| formula | symmetry | functional | calculated minimum direct energy gap [eV] |
|---|---|---|---|
| In2AlGaB2P6 | P1 | M06-SX | 1.506 |